Computed values

formula & symmetry & case & theory & ΔE$_{f}$ [eV] \\
\hline
gold tin antimonide (AuSnSb$_{2}$) & I-42d & neutral Au$_{\mathrm{Sb}}$, 32-atom supercell, referenced to the pure elements & SevenNet-l3i5 (machine-learned potential) & 0.53 \\